Calculated properties

r2SCAN+rVV10 gives bis(acetylacetonato)dicarbonylruthenium adsorbed on amorphous MoO₃ with 4.1 OH/nm² (model of the native oxide on Mo) (1.46 nm² supercell) (remark: one patch of a glass that a learned potential made) a change in the cell's dipole moment on adsorption (positive if its positive end points outward) of 1.03 e Å, a zero-point correction to the adsorption energy of 0.03 eV and a harmonic entropy of adsorption (250 °C, 1 bar) of -229 J/(mol K).
PBEsol gives the band of the bend of NH bonded to two Si (the lower in wavenumber of 2 such; one mode per cell) at the reacting site before the step N-H* + SiMe3Cl → N-SiMe2Cl* + CH4 on β-Si₃N₄(0001) with surface densities of 6.0 nm⁻² for NH₂ and 6.0 nm⁻² for NH (cell area 1.5 nm²) (remark: not checked against measurements; less sure, as it couples to atoms that were held; rough, from few k-points) an infrared intensity (per cell, summed over both in-plane directions) of 32 km/mol.
r²SCAN predicts that a Zn atom (bonded to 4 O; 3.96 Å from the defect) at an O vacancy (charge 0; the missing O was bonded to 1 In, 1 Ga and 1 Zn; nearest metals Ga at 1.7 Å, Zn at 1.8 Å, In at 2.4 Å, Zn at 3.2 Å and In at 3.4 Å) in amorphous-phase InGaZnO₄ (remark: not checked against measurements; a learned potential made the glass; with the core hole its sign may differ) has an initial-state Zn 1s binding-energy shift (relative to its element's mean in the defect-free film) of 0.35 eV and an initial-state Zn 1s binding-energy shift (relative to the same atom without the defect) of 0.08 eV.
B3LYP-D4/C-PCM with no outer waters gives [AlCl(OH)(H₂O)₄]⁺(aq) (octahedral coordination, spin singlet) a bond length from Al to Cl of 2.290 Å, a bond length from Al to hydroxide of 1.775 Å, a shortest bond length from Al to water of 1.966 Å and a longest bond length from Al to water of 1.986 Å.
transition-state theory on RPBE//r2SCAN+rVV10 predicts that the reaction N2H4 → NH2* + NH2* (dissociative adsorption) on unpassivated Ru(0001) surface (1.01 nm² surface cell) (remark: r2SCAN+rVV10 missed its lab check on barriers) has a log10 of the rate constant of crossing the barrier in s⁻¹ (from the adsorbed state, 100 °C) of 10.0, a log10 of the rate constant of crossing the barrier in s⁻¹ (from the adsorbed state, 200 °C) of 10.6, a log10 of the rate constant of crossing the barrier in s⁻¹ (from the adsorbed state, 300 °C) of 11.0 and a log10 of the rate constant of crossing the barrier in s⁻¹ (from the adsorbed state, 400 °C) of 11.3.
ωB97M-V//ωB97X-D3(BJ) predicts that gaseous ZrClI (name: chloroiodozirconium) (remark: the singlet is spin-contaminated, so the true gap is probably about twice this) has an electronic energy of the singlet relative to the triplet of 0.09 eV.
ωB97M-V//ωB97X-D3(BJ) gives the gas-phase dissociation RuOBr4⁺ (rearranged) → RuBr4⁺ + O (remark: not checked against measurements) a dissociation energy at 0 K of 3.03 eV.
r2SCAN+rVV10 gives layer-doped t-ZrO₂ (P42/nmc, Y cation fraction 6.25%, adjacent cation planes parallel to the polar phase's ac plane filled in succession, charge compensated by vacancies on 1.56% of the O sublattice) (relaxed lattice, Zr₃₀Y₂O₆₃ simulation cell) (remark: this method missed its lab check) a mean static permittivity (at fixed strain) of 42.3, a lowest principal static permittivity (at fixed strain) of 20.6, a middle principal static permittivity (at fixed strain) of 52.8 and a highest principal static permittivity (at fixed strain) of 53.5.
PBEsol (partly with r2SCAN force constants) + T-matrix and Boltzmann transport gives a Li atom occupying a Ga lattice site in wurtzite gallium nitride (q = -2, defect density 1×10²⁰ cm⁻³, without phonon-carrier scattering, orientational average) (remark: the same calculation in r2SCAN missed its lab check on dopants that give free carriers; the defect's scattering is probably a little low) a lattice thermal conductivity at 200 K of 188 W/(m K), a lattice thermal conductivity at 400 K of 95.6 W/(m K) and a lattice thermal conductivity at 600 K of 66.1 W/(m K).
r2SCAN+rVV10 gives HfCl4 adsorbed on bare amorphous HfO2 (1.19 nm² cell) (remark: one patch of a glass that a learned potential made; the adsorbed molecule has a nearly broken bond) a molecular adsorption energy (negative if bound) of -3.71 eV.
r2SCAN+rVV10 predicts that a C atom (in C3H7O; bonded to 3 H and C; C-C 1.52 Å) of reacted iPrOH (split into C3H7O (on Al) and H (on N)) on bare AlN (10-10) substrate (θ = 1.08 nm⁻²) (remark: other products may be lower) has a bond length C-H of 1.09 Å and a height above the adsorbate-free surface's top heavy atom of 4.1 Å.
transition-state theory on rev-vdW-DF2//r2SCAN+rVV10 gives the reaction O-[C4H12NSi]* + MoO2Cl2 → O-MoOCl2(O[C4H12NSi])* at a full inhibitor layer of bis(dimethylamino)dimethylsilane (bound by SiMe2(NMe2)2 + H* → SiC4H12N* + C2H7N; 1.8 per nm²) on a-Al₂O₃ (7.2 OH/nm²) (surface cell area 1.11 nm², p = 10 Pa) (remark: not checked against measurements; one patch of a glass that a learned potential made; the slab has a lower form; with estimated vibrations) a log10 of the rate constant of the reaction from the adsorbed state in s⁻¹ (400 °C) of -1.6.